crystal & symmetry & method & remark & average DOS within approximately ±0.4 eV of the Fermi level [states/eV per atom] \\
\hline
Cu3Ni & Pm-3m & PBEsol & doubtful & 0.570 \\